Calculated properties

Within r²SCAN+rVV10, a surface Ru atom (bonded to H and 9 Ru; level with the adsorbate-free surface's top heavy atom; one of 4 alike) beside intact adsorbed Hf(NEt2)4 on clean Ru(0001) (θ = 0.63 nm⁻²) is found to have a bond length Ru-H of 1.99 Å, a shortest bond length Ru-Ru of 2.55 Å and a longest bond length Ru-Ru of 2.72 Å.